First-principles data

| formula | space group | system | theory | result |
|---|---|---|---|---|
| GaNiTa | - | (110)-oriented slab, about 12 Å thick | DFT (PBEsol) | cell length a 4.029 Å; lattice constant b 10.19 Å; mean distance to the closest neighbouring atom 2.475 Å; out-of-plane distance between the outermost atoms 10.49 Å |
| BaGeInPd2 | P4/nmm | - | DFT (r2SCAN) | cell length a 4.545 Å; unit cell dimension c 10.96 Å; ρ 7.884 g/cm3; mean distance to the closest neighbouring atom 2.803 Å; minimum interatomic distance 2.562 Å |
| Cu2TlInS4 | I-4 | Si substituting for Tl, 1 in 4 | DFT (r2SCAN) | cell length a 5.542 Å; unit cell dimension c 11.11 Å; average distance from the impurity site to the 4 nearest atoms 2.186 Å; per-atom volume change ΔV/V0 -1.891 % |
| Al2CdO6Sn | P-3m1 | - | DFT (r2SCAN) | cell length a 3.152 Å; unit cell dimension c 13.70 Å |